- MnThSe3 (Cmcm): r²SCAN rms atomic displacement of manganese per Cartesian direction at 0 K 0.057 Å, rms atomic displacement of thorium per Cartesian direction at 0 K 0.032 Å, rms atomic displacement of selenium per Cartesian direction at 0 K 0.042 Å
- SnAs2O4 (P2_1/c): r²SCAN rms atomic displacement of tin per Cartesian direction at 0 K 0.042 Å, rms atomic displacement of arsenic per Cartesian direction at 0 K 0.044 Å, rms atomic displacement of oxygen per Cartesian direction at 0 K 0.066 Å
- In(IO3)3 (indium iodate) (P6_3): r²SCAN rms atomic displacement of indium per Cartesian direction at 0 K 0.038 Å, rms atomic displacement of iodine per Cartesian direction at 0 K 0.040 Å, rms atomic displacement of oxygen per Cartesian direction at 0 K 0.068 Å
- Ca(N3)2·2H2O (P2_1/c): r2SCAN+rVV10 rms atomic displacement of calcium per Cartesian direction at 0 K 0.052 Å, rms atomic displacement of oxygen per Cartesian direction at 0 K 0.068 Å, rms atomic displacement of nitrogen per Cartesian direction at 0 K 0.069 Å, rms atomic displacement of hydrogen per Cartesian direction at 0 K 0.133 Å
- ZrNiAl-type LaPdSn: r²SCAN rms atomic displacement of lanthanum per Cartesian direction at 0 K 0.036 Å, rms atomic displacement of palladium per Cartesian direction at 0 K 0.043 Å, rms atomic displacement of tin per Cartesian direction at 0 K 0.038 Å
- Zn2GeO4 (P4122): r²SCAN rms atomic displacement of zinc per Cartesian direction at 0 K 0.040 Å, rms atomic displacement of germanium per Cartesian direction at 0 K 0.033 Å, rms atomic displacement of oxygen per Cartesian direction at 0 K 0.051 Å
- InAl3P4 (P-43m): r²SCAN rms atomic displacement of indium per Cartesian direction at 0 K 0.039 Å, rms atomic displacement of aluminum per Cartesian direction at 0 K 0.052 Å, rms atomic displacement of phosphorus per Cartesian direction at 0 K 0.048 Å
- ErAgPb (P-62m): r²SCAN rms atomic displacement of erbium per Cartesian direction at 0 K 0.037 Å, rms atomic displacement of silver per Cartesian direction at 0 K 0.047 Å, rms atomic displacement of lead per Cartesian direction at 0 K 0.035 Å
- ThTe3 (thorium tritelluride) (P2_1/m): r2SCAN+rVV10 rms atomic displacement of thorium per Cartesian direction at 0 K 0.032 Å, rms atomic displacement of tellurium per Cartesian direction at 0 K 0.042 Å
- Bi2Ta3S6 (P6_3/mcm): r²SCAN rms atomic displacement of bismuth per Cartesian direction at 0 K 0.038 Å, rms atomic displacement of tantalum per Cartesian direction at 0 K 0.029 Å, rms atomic displacement of sulfur per Cartesian direction at 0 K 0.044 Å
- MgBeS2 (I-42d): r²SCAN rms atomic displacement of magnesium per Cartesian direction at 0 K 0.058 Å, rms atomic displacement of beryllium per Cartesian direction at 0 K 0.069 Å, rms atomic displacement of sulfur per Cartesian direction at 0 K 0.050 Å
- Cu2MgO4 (R3m): r²SCAN rms atomic displacement of copper per Cartesian direction at 0 K 0.037 Å, rms atomic displacement of magnesium per Cartesian direction at 0 K 0.049 Å, rms atomic displacement of oxygen per Cartesian direction at 0 K 0.054 Å
- BaZnGeSe4 (Ama2): r2SCAN+rVV10 rms atomic displacement of barium per Cartesian direction at 0 K 0.043 Å, rms atomic displacement of zinc per Cartesian direction at 0 K 0.051 Å, rms atomic displacement of germanium per Cartesian direction at 0 K 0.042 Å, rms atomic displacement of selenium per Cartesian direction at 0 K 0.046 Å
- BaSrAs4 (Pm): r2SCAN+rVV10 rms atomic displacement of barium per Cartesian direction at 0 K 0.039 Å, rms atomic displacement of strontium per Cartesian direction at 0 K 0.044 Å, rms atomic displacement of arsenic per Cartesian direction at 0 K 0.046 Å
- Ba2AlRuO6 (Fm-3m): r²SCAN rms atomic displacement of barium per Cartesian direction at 0 K 0.032 Å, rms atomic displacement of aluminum per Cartesian direction at 0 K 0.047 Å, rms atomic displacement of ruthenium per Cartesian direction at 0 K 0.028 Å, rms atomic displacement of oxygen per Cartesian direction at 0 K 0.055 Å
- Ba4O3F2 (C2/m): r²SCAN rms atomic displacement of barium per Cartesian direction at 0 K 0.040 Å, rms atomic displacement of oxygen per Cartesian direction at 0 K 0.070 Å, rms atomic displacement of fluorine per Cartesian direction at 0 K 0.070 Å
- Sr5Si2P6 (Pbam): r2SCAN+rVV10 rms atomic displacement of strontium per Cartesian direction at 0 K 0.043 Å, rms atomic displacement of silicon per Cartesian direction at 0 K 0.050 Å, rms atomic displacement of phosphorus per Cartesian direction at 0 K 0.051 Å
- DyRu2Ge2 (I4/mmm): r²SCAN rms atomic displacement of dysprosium per Cartesian direction at 0 K 0.037 Å, rms atomic displacement of ruthenium per Cartesian direction at 0 K 0.033 Å, rms atomic displacement of germanium per Cartesian direction at 0 K 0.037 Å
- CsCl-type LaTl (Pm-3m): r²SCAN rms atomic displacement of lanthanum per Cartesian direction at 0 K 0.044 Å, rms atomic displacement of thallium per Cartesian direction at 0 K 0.044 Å
- KVOF4 (P2_1/c): r²SCAN rms atomic displacement of potassium per Cartesian direction at 0 K 0.068 Å, rms atomic displacement of vanadium per Cartesian direction at 0 K 0.047 Å, rms atomic displacement of oxygen per Cartesian direction at 0 K 0.076 Å, rms atomic displacement of fluorine per Cartesian direction at 0 K 0.072 Å
- Cr2S3 (dichromium trisulfide) (P2_1/m): r²SCAN rms atomic displacement of chromium per Cartesian direction at 0 K 0.042 Å, rms atomic displacement of sulfur per Cartesian direction at 0 K 0.048 Å
- montroydite (mercury oxide): r2SCAN+rVV10 rms atomic displacement of mercury per Cartesian direction at 0 K 0.038 Å, rms atomic displacement of oxygen per Cartesian direction at 0 K 0.066 Å
- Cu2WSe4 (copper tungsten selenide) (I-42m): r2SCAN+rVV10 rms atomic displacement of copper per Cartesian direction at 0 K 0.049 Å, rms atomic displacement of tungsten per Cartesian direction at 0 K 0.031 Å, rms atomic displacement of selenium per Cartesian direction at 0 K 0.045 Å
- KInF4 (potassium tetrafluoroindate) (Pnma): r²SCAN rms atomic displacement of potassium per Cartesian direction at 0 K 0.063 Å, rms atomic displacement of indium per Cartesian direction at 0 K 0.038 Å, rms atomic displacement of fluorine per Cartesian direction at 0 K 0.072 Å
- Nd3Au3Sb4 (I-43d): r2SCAN+rVV10 rms atomic displacement of neodymium per Cartesian direction at 0 K 0.036 Å, rms atomic displacement of gold per Cartesian direction at 0 K 0.035 Å, rms atomic displacement of antimony per Cartesian direction at 0 K 0.036 Å
- Ba2AgPtO6 (I4/m): r²SCAN rms atomic displacement of silver per Cartesian direction at 0 K 0.037 Å, rms atomic displacement of barium per Cartesian direction at 0 K 0.039 Å, rms atomic displacement of platinum per Cartesian direction at 0 K 0.028 Å, rms atomic displacement of oxygen per Cartesian direction at 0 K 0.065 Å
- Hf2SeS3 (P-3m1): r2SCAN+rVV10 rms atomic displacement of hafnium per Cartesian direction at 0 K 0.035 Å, rms atomic displacement of selenium per Cartesian direction at 0 K 0.040 Å, rms atomic displacement of sulfur per Cartesian direction at 0 K 0.049 Å
- LaCuMgS3 (P2_1/m): r²SCAN rms atomic displacement of lanthanum per Cartesian direction at 0 K 0.036 Å, rms atomic displacement of copper per Cartesian direction at 0 K 0.051 Å, rms atomic displacement of magnesium per Cartesian direction at 0 K 0.060 Å, rms atomic displacement of sulfur per Cartesian direction at 0 K 0.052 Å
- Ba6TeS5 (C2/m): r2SCAN+rVV10 rms atomic displacement of barium per Cartesian direction at 0 K 0.040 Å, rms atomic displacement of tellurium per Cartesian direction at 0 K 0.040 Å, rms atomic displacement of sulfur per Cartesian direction at 0 K 0.058 Å
- BaSrZnN2 (I4mm): r²SCAN rms atomic displacement of barium per Cartesian direction at 0 K 0.038 Å, rms atomic displacement of strontium per Cartesian direction at 0 K 0.045 Å, rms atomic displacement of zinc per Cartesian direction at 0 K 0.045 Å, rms atomic displacement of nitrogen per Cartesian direction at 0 K 0.069 Å
- ZrCoSi (Pnma): r²SCAN rms atomic displacement of zirconium per Cartesian direction at 0 K 0.035 Å, rms atomic displacement of cobalt per Cartesian direction at 0 K 0.040 Å, rms atomic displacement of silicon per Cartesian direction at 0 K 0.045 Å
- Ba2OBr2 (Ibam): r2SCAN+rVV10 rms atomic displacement of barium per Cartesian direction at 0 K 0.042 Å, rms atomic displacement of oxygen per Cartesian direction at 0 K 0.063 Å, rms atomic displacement of bromine per Cartesian direction at 0 K 0.054 Å